According to hybrid DFT (HSE06), a germanium monovacancy (V_Ge) in zincblende Si0.5Ge0.5 (an ordered alloy, charge -2, spin 1, about D2d symmetry, nucleus: Ge with 4 Si at 2.40 to 2.43 Å, 2.43 Å from the atom with the most spin, mean of 8 alike) (remark: a lower, rearranged state exists; the state is in doubt; the isotropic part lacks core polarization) has a ⁷³Ge Fermi contact hyperfine interaction of -1.55 MHz and a b(⁷³Ge) (hyperfine tensor with A∥ = a + 2b) of -0.53 MHz.
At the hybrid DFT (HSE06) level, the germanium–oxygen complex (Ge_Si–O_i) in alpha-quartz SiO2 (charge -1, spin 1/2, about C1 symmetry, nucleus: Ge with 5 O at 1.76 to 1.91 Å, part of the defect, 1.91 Å from the atom with the most spin) (remark: the isotropic part lacks core polarization) shows a ⁷³Ge Fermi contact hyperfine interaction of 39.8 MHz and a b(⁷³Ge) (hyperfine tensor with A∥ = a + 2b) of 1.21 MHz.
At the DD-PBE0 on HSE06 geometries level, oxygen-site nitrogen (N_O) in hexagonal GeO2 (charge +1, spin 1, about C1 symmetry, nucleus: Ge with 3 O at 1.71 to 1.72 Å and 1 N at 1.95 Å, 1.95 Å from the atom with the most spin) (remark: a lower, rearranged state exists; the isotropic part lacks core polarization) shows a ⁷³Ge Fermi contact hyperfine interaction of 8.12 MHz and a b(⁷³Ge) (hyperfine tensor with A∥ = a + 2b) of 0.27 MHz.
At the r²SCAN on HSE06 geometries level, zirconium-site germanium (Ge_Zr) in monoclinic ZrO2 [P2_1/c] (charge -1, spin 1/2, about C1 symmetry, nucleus: Ge with 3 O at 1.84 to 1.87 Å, part of the defect and with the most spin) (remark: this charge is never the stable one; the isotropic part lacks core polarization) shows a ⁷³Ge Fermi contact hyperfine interaction of -1032 MHz and a b(⁷³Ge) (hyperfine tensor with A∥ = a + 2b) of -15.3 MHz.
According to r²SCAN on HSE06 geometries, a lattice vacancy (V_Ge) in diamond-cubic Ge (at the measured lattice, charge -3, spin 1/2, about C1 symmetry, nucleus: Ge with 4 Ge at 2.46 to 2.54 Å, 5.57 Å from the atom with the most spin) (remark: probably depends on the cell's size; sensitive to the k-mesh; rough, as it's sensitive to the k-mesh; the isotropic part lacks core polarization) has a ⁷³Ge Fermi contact hyperfine interaction of -24.5 MHz and a b(⁷³Ge) (hyperfine tensor with A∥ = a + 2b) of -3.23 MHz.
According to r²SCAN on HSE06 geometries, the germanium–oxygen complex (Ge_Si–O_N) in beta-Si3N4 (charge 0, spin 1/2, on the N site with 3 Si at a mean 1.73 Å, about Cs symmetry, nucleus: Ge with 3 N at 1.84 to 1.86 Å, part of the defect and with the most spin) (remark: this charge is never the stable one; the isotropic part lacks core polarization) has a ⁷³Ge Fermi contact hyperfine interaction of -508 MHz and a b(⁷³Ge) (hyperfine tensor with A∥ = a + 2b) of -21.8 MHz.
According to DD-PBE0 on HSE06 geometries, Ge on Si's site next to interstitial C in diamond cubic Si [Fd-3m] (charge +1, spin 1/2, about Cs symmetry, nucleus: Ge with 4 Si at 2.41 to 2.50 Å, part of the defect, 3.81 Å from the atom with the most spin) (remark: sensitive to the k-mesh; the isotropic part lacks core polarization) has a ⁷³Ge Fermi contact hyperfine interaction of 1.02 MHz and a b(⁷³Ge) (hyperfine tensor with A∥ = a + 2b) of -0.04 MHz.